Computed values

Crystal  Space group  System  Method  Result
CrN  I4/mmm  -1% strain applied along the [100] axis  LDA  net magnetic moment 0.00 μB/atom
Ca3AlNSb2  Immm  -  HSE06  density of states within about 0.2 eV of the Fermi level 0.082 states/eV per atom